Simulation summary

According to transition-state theory on r2SCAN+rVV10, the reaction [C4H9S]* + Ru(C6H6)(chd) → [C4H9S]Ru(C6H6)* + chd (Ru(C6H6)(chd) = (benzene)(1,3-cyclohexadiene)ruthenium) at a full inhibitor layer of butanethiol (bound by BuSH → C4H9S* + ½ H2; 6.1 per nm²) on bare copper(111) (1.48 nm² cell, gas at 10 Pa) (remark: not checked against measurements; from a constrained structure, not a true saddle; the final products' energy is unknown; with estimated vibrations) has a log10 of the net rate per site in s⁻¹, ignoring competing reactions (150 °C) of -90.7, a log10 of the net rate per site in s⁻¹, ignoring competing reactions (250 °C) of -73.5 and a log10 of the net rate per site in s⁻¹, ignoring competing reactions (350 °C) of -61.7. At the rev-vdW-DF2//r2SCAN+rVV10 level, MoO2Cl2 adsorbed on a full inhibitor layer of acetic acid (bound by AcOH → C2H3O2* + ½ H2; 5.6 per nm²), less one molecule per cell, on pristine TiN(100) (1.78 nm² cell) (remark: not checked against measurements) shows a molecular adsorption energy (negative if bound) of -2.29 eV. According to r2SCAN+rVV10, an inhibitor layer of p-toluidine (bound by toluidine + OH* → C7H8N* + H2O) on OH-terminated amorphous HfO2 (6.7 OH nm⁻²) (1.19 nm² cell, 0.8 molecules per nm²) (remark: one patch of a glass that a learned potential made) has a highest occupied level of the slab (relative to vacuum) of -4.65 eV and a lowest unoccupied level of the slab (relative to vacuum) of -1.40 eV. According to ωB97M-V//r2SCAN+rVV10, H2 adsorbed on amorphous WO3 with 4.1 OH per nm² (a model of tungsten's native oxide), carrying the product of MoO2(acac)2 → MoO2(acac)* + acac* (1.46 nm² cell) (remark: not checked against measurements; one patch of a glass that a learned potential made; the precursor's own reaction is doubtful) has a molecular adsorption energy (negative if bound) of -0.08 eV. At the r2SCAN+rVV10 level, the reaction CCTBA → Co2(CO)5(C6H10)* + CO (CCTBA = dicobalt hexacarbonyl tert-butylacetylene) at a full inhibitor layer of (dimethylamino)trimethylsilane (bound by SiMe3(NMe2) + H* → SiC3H9* + C2H7N; 0.7 per nm²) on methyl-terminated amorphous SiO2 with residual OH (2.8 Si-CH3 and 1.4 OH per nm²), a model of SiOCH (1.45 nm² cell) (remark: not checked against measurements; one patch of a glass that a learned potential made; the slab may have a lower form) shows a transition-state energy (relative to the separated reactants) of 1.54 eV, an activation barrier (from the adsorbed state) of 2.36 eV, a shift of the transition-state energy by the inhibitor (inhibited less uninhibited surface, each at its best site) of 0.70 eV, a reaction energy (from the separated reactants to the adsorbed products) of 1.21 eV and a reaction energy (from the separated reactants to the separated products) of 1.44 eV. According to r2SCAN+rVV10, the reaction Rh(acac)3 → C15H20O6Rh* + H* (by C-H scission; Rh(acac)3 = tris(acetylacetonato)rhodium) at a full inhibitor layer of aniline (bound by aniline → C6H6N* + ½ H2; 1.9 per nm²) on bare ruthenium(0001) (1.57 nm² cell) has a reacting C-H distance at the transition state of 1.32 Å, a reacting H-Ru distance at the transition state of 1.78 Å and a reacting C-Ru distance at the transition state of 2.26 Å. According to transition-state theory on rev-vdW-DF2//r2SCAN+rVV10, the reaction Hf(NMe2)4 → Hf(NMe2)3* + NMe2* (Hf(NMe2)4 = tetrakis(dimethylamido)hafnium) at a full inhibitor layer of (dimethylamino)dimethyl(octyl)silane (bound by SiMe2(nOct)(NMe2) → SiC11H26N* + CH3*; 1.3 per nm²) on bare tungsten(110) (1.48 nm² cell, gas at 10 Pa) (remark: not checked against measurements; a product has no bond to the surface, and might desorb; an unconfirmed saddle; includes a rearrangement of the surface; its electronic state is in doubt; the inhibitors move aside, over an unknown barrier; the product can fall back, so it assumes a further step that takes 1 s; with estimated vibrations) has a log10 of the net rate per site in s⁻¹, ignoring competing reactions (150 °C) of -23.8, a log10 of the net rate per site in s⁻¹, ignoring competing reactions (250 °C) of -20.6 and a log10 of the net rate per site in s⁻¹, ignoring competing reactions (350 °C) of -19.0. According to transition-state theory on r2SCAN+rVV10, HfCl4 adsorbed on a full inhibitor layer of ethanol (bound by EtOH + OH* → C2H5O* + H2O; 3.4 per nm²) on a-MoO3 surface (4.1 OH nm⁻²) representing the native oxide of molybdenum (1.46 nm² cell) (remark: not checked against measurements; one patch of a glass that a learned potential made; with estimated vibrations) has a Arrhenius activation energy of molecular desorption (250 °C) of 1.73 eV, a log10 of the prefactor of molecular desorption in s⁻¹ (250 °C) of 17.8, a log10 of the rate constant of molecular desorption in s⁻¹ (150 °C) of -2.9, a log10 of the rate constant of molecular desorption in s⁻¹ (250 °C) of 1.1 and a log10 of the rate constant of molecular desorption in s⁻¹ (350 °C) of 3.8. According to r2SCAN+rVV10, the reaction Ru(cymene)(chd·H)* + H2 → Ru(chd·H)(H2)* + cymene (with further changes of bonds) on Si(100)-(2×1), with one H on each dimer atom, carrying the product of Si-H* + Ru(cymene)(chd) → Si-Ru(cymene)(chd·H)* (1.18 nm² cell) (remark: not checked against measurements; a lower path may exist; the precursor's own reaction is doubtful) has an activation barrier (from the adsorbed state) of 1.13 eV and a transition-state energy (relative to the separated reactants) of 1.07 eV.